Calculated properties

Pt on Ga's site in zinc-blende GaP (F-43m) (charge +1, spin 1, about Cs symmetry, nucleus: Ga with 4 P at 2.35 to 2.38 Å, 3.9 Å from the atom with the most spin) was studied in DFT-HSE06 (remark: the ground state is unsure), where its net unpaired spin inside the atomic Voronoi polyhedron equals 0.025 electrons, its s contribution to the site's PAW-sphere spin magnetisation equals 0.004 electrons, its net p-electron spin within the atom's projector augmented-wave sphere equals 0.016 electrons and its integrated d spin density inside the atomic PAW sphere equals 0.005 electrons.
The point defect Co$_\text{Hf}$ in ordered Hf$_{0.5}$Zr$_{0.5}$O$_2$ (Pc, monoclinic) (polar orthorhombic phase, Hf and Zr in alternate (001) planes, charge +1, spin 1, about C1 symmetry, nucleus: Zr with 7 O at 2.08 to 2.29 Å, 3.63 Å from the atom with the most spin) was studied in DFT-HSE06 (remark: a lower, rearranged state exists; the ground state is unsure), where its net unpaired spin inside the atomic Voronoi polyhedron equals 0.003 electrons, its s contribution to the site's PAW-sphere spin magnetisation equals 0.001 electrons, its net p-electron spin within the atom's projector augmented-wave sphere equals 0.001 electrons and its integrated d spin density inside the atomic PAW sphere equals 0.001 electrons.
Substitutional Ge on the Si site paired with substitutional vanadium on the Si site in 4H-silicon carbide (4H polytype, charge 0, spin 1/2, on the hexagonal site of Si and the quasi-cubic site of Si, about Cs symmetry, nucleus: Si with 4 C at 1.86 to 1.90 Å, 3.15 Å from the atom with the most spin, mean of 2 alike) was studied in DD-PBE0 on HSE06 geometries, where its net unpaired spin inside the atomic Voronoi polyhedron equals 0.008 electrons.
The point defect Zn$_\text{i}$ in germanium (at the measured lattice, charge +1, spin 1/2, about Td symmetry, nucleus: Ge with 4 Ge at 2.44 to 2.45 Å, 10.11 Å from the atom with the most spin, mean of 12 alike) was studied in r2SCAN on HSE06 geometries (remark: probably depends on the cell's size), where its net unpaired spin inside the atomic Voronoi polyhedron equals 0.005 electrons.